| Crystal | Space group | Case | Method | Remark | Result | expt. |
|---|---|---|---|---|---|---|
| Hf4AuGaN2 | P-6m2 | - | MACE-MPA-0 (machine-learned potential) | without LO-TO splitting | top zone-centre optical mode 331 cm^-1 | - |
| Pt2Si | I4/mmm | Zr substituting for Pt, 1 in 16 | HSE12 | - | average DOS within approximately ±0.4 eV of the Fermi level 0.302 states/eV per atom | - |
| La3GaO | C2/m | - | DFT (r2SCAN) | - | lattice parameter along the a axis 13.79 Å; b lattice parameter 4.420 Å; length of lattice vector c 9.682 Å | - |
| TaPt5 | Cmmm | (010) surface, 5.9 Å film | DFT (PBEsol) | - | average DOS within approximately ±0.2 eV of the Fermi level 0.695 states/eV per atom | - |
| indium gallium antimonide In₃Ga₅Sb₈ | P3m1, trigonal | neutral point defect v_{In} (site 3 of 3), 48-atom cell | HISS | - | calculated HOMO-LUMO energy gap ΔEHL 0.000 eV | - |
| CaF2 | Pnma | - | r²SCAN+SOC | - | calculated max. energy gap near EF 8.546 eV; calculated HOMO-LUMO energy gap ΔEHL 8.546 eV | CaF2 (Fm-3m): band gap 12.0 eV (298 K) |
| Co9B2Ge4 | I-42m | neutral O interstitial, 30-atom cell | PBEsol+DMFT | - | maximum PM-phase persistent d-shell moment 0.423 μB; largest instantaneous d-shell magnetic moment 1.479 μB | - |
| La3IrSn3Ge2 | P-62m | (10-10) surface, 19.8 Å film | BLYP | doubtful: it includes the strain energy of another functional's geometry | surface energy 0.35 J m-2 | - |
| Au5In | P2/m | - | DFT (PBEsol) | - | cell volume per atom 17.6 A^3/atom | - |
| PtNiCu3 | C2 | Pd substituting for Ni, 1 in 7 | N12 | doubtful: it includes the strain energy of another functional's geometry | substitutional energy -0.36 eV | - |
| BiLaO₂Te | I4mm, tetragonal | (1 0 0) surface plane, 8.1 Å film | hybrid DFT (HSE06) | - | calculated bandgap energy 2.07 eV | - |
| Cr2SbTe6 | P-31m | - | DFT (r2SCAN) | not the ground state | magnetization M 0.52 μB per atom | - |
| cesium ruthenium chloride Cs₂RuCl₆ | Fm3̄m, cubic | (1 1 0) surface plane, 14.3 Å film | r²SCAN+D3(BJ) | - | electron affinity (EA) 5.76 eV | - |
| intermetallic BaMn₂Sn₂ | I4/mmm, tetragonal | neutral point defect v_{Ba}, 25-atom cell | DFT (PBEsol) | - | mean outward relaxation of the nearest neighbours around the defect -0.013 Å; largest host-atom relaxation distance 0.049 Å | - |
| BCPdY | P4/nmm, tetragonal | neutral point defect B_{C}, 32-atom cell | DFT (PBEsol) | - | average DOS within approximately ±0.4 eV of the Fermi level 0.230 states/eV per atom | - |
| strontium nickel antimonide SrNi₂Sb₂ | P4/nmm, tetragonal | neutral point defect v_{Sr}, 30-atom cell, from the pure elements | MS0 | doubtful: it includes the strain energy of another functional's geometry | E_form 3.43 eV | - |